Q: What does HSE06 hybrid DFT give for arsenic at the nitrogen position (AsN) in ZnGaNO (Pca2₁, #29) (sublattice concentration 1/8)?
A: The energy of substitution is 2.25 eV.